Computed values

Formula	Symmetry	System	Theory	Remark	Interstitial He–vacancy binding energy without zero-point correction (positive = attractive) [eV]	He–vacancy binding energy (relative to interstitial He, positive for attraction, with r2SCAN ZPE correction) [eV]
RhSi	Pnma	He bound to the Rh vacancy, He next to 6 Si and 4 Rh	r2SCAN+rVV10 on rescaled r2SCAN geometries	not checked against measurements	2.24	2.27